When a Hf atom (bonded to 6 O at 1.96 to 2.30 Å; 1.9 Å from the defect's centre; 2.2 Å into the amorphous HfO2 from the interface) at an O vacancy (charge +2; 1.1 Å into the amorphous HfO2 from the interface) in a stack of 1L WS2 covered by amorphous HfO2 is calculated with HSE06 on HSE06+D3(BJ) geometries (remark: one small model of the interface; atoms move off their sites; the defect has rebonded away from its first site), the ground-state intrinsic atomic orbital (IAO) charge on the hafnium atom is 1.61 e.

When a Hf atom (bonded to 6 O at 1.92 to 2.22 Å; 4.0 Å from the defect's centre; 1.7 Å into the monoclinic HfO2 from the interface) at interstitial H (charge +1; 0.5 Å into the amorphous SiO2 from the interface) in a stack of HfO2 (monoclinic, (001) orientation) on SiO2 (amorphous) is calculated with HSE06 (remark: one small model of the interface), the ground-state intrinsic atomic orbital (IAO) charge on the hafnium atom is 1.51 e.

We ran HSE06 on a Hf atom (bonded to 1 N at 2.05 Å and 6 O at 2.05 to 2.51 Å; 0.3 Å into the amorphous SiO2 from the SiO2/HfO2 interface nearest the channel's lower face) in a stack of HfO2 on (001) Si with a nitrided SiO2 IL (remark: one small model of the interface) and found that its ground-state intrinsic atomic orbital (IAO) charge on the hafnium atom is 1.53 e.

We ran HSE06 on a Hf atom (bonded to 6 O at 2.00 to 2.31 Å and 1 F at 2.66 Å; bonded to the added F; 3.1 Å into the amorphous HfO2 from the interface) at an O vacancy with added F (charge +1; 0.5 Å into the amorphous HfO2 from the interface) in a stack of HfO2 on Si(001) (remark: one small model of the interface) and found that its ground-state intrinsic atomic orbital (IAO) charge on the hafnium atom is 1.53 e.

We ran HSE06 on a Hf atom (bonded to 6 O at 1.94 to 2.22 Å; 2.4 Å from the defect's centre; 0.7 Å into the amorphous HfO2 from the interface) at an O vacancy (charge +2; 1.3 Å into the amorphous In2O3 from the interface) in a stack of amorphous In2O3 with an amorphous HfO2 overlayer (remark: one small model of the interface; includes a wider rearrangement of the stack) and found that its ground-state intrinsic atomic orbital (IAO) charge on the hafnium atom is 1.52 e.